Computed values

With r2SCAN on HSE06 geometries, we obtain for a N–F defect pair ($\mathrm{N_{O}}$–$\mathrm{F_{i}}$) in bixbyite indium oxide (charge -1, spin 1/2, about C1 symmetry, nucleus: In with 5 O at 2.11 to 2.24 Å and 1 N at 2.19 Å, 2.19 Å from the atom with the most spin) (remark: a lower, rearranged state exists) an e²Qq/h of ¹¹⁵In of 198 MHz and an atomic spin population (Voronoi partitioning) of -0.004 electrons.